DFT results

InAl(BO3)2 (R-3) | HSE | calculated band gap: 6.04 eV
Cs2NaCrCl6 (Fm-3m) | HSE | calculated band gap: 3.85 eV
Be2Sn2SbP3 (C2) | r2SCANh | calculated band gap: 1.05 eV
dolomite CaMg(CO3)2 (R-3) | HSE | calculated band gap: 7.21 eV